compound & space group & case & method & calculated bandgap [eV] \\
\hline
rhombohedral Y$_3$Sc$_3$Zn$_2$N$_2$ & R-3m, rhombohedral & superlattice period 1 + 1 & LDA & 0.00 \\
orthorhombic ZrTaSiGe$_3$ & Pmm2, orthorhombic & superlattice period 1 + 1 & HSE06 & 0.00 \\
Zn2Sn2TeSSe2 & P3m1 & (1,1) superlattice & LDA & 0.00 \\
tetragonal CaMgPb$_2$P$_4$ & I-4, tetragonal & superlattice period 1 + 1 & PBE0 & 1.74 \\